Computed values

freestanding Hf0.5Zr0.5O2 membrane with (111) faces and 5 cation layers, derived from the monoclinic P21/c polymorph, alternating Hf and Zr planes, 3 HCl adsorbed per 49 Å² cell on each surface; r2SCAN on r2SCAN+rVV10 geometries (remark: not checked against measurements); specific surface energy (mean of both faces, relative to the crystal and free HCl at 0 K) 0.03 J m⁻²; formation energy relative to monoclinic P21/c bulk and gas-phase HCl at 0 K 7.5 meV per cation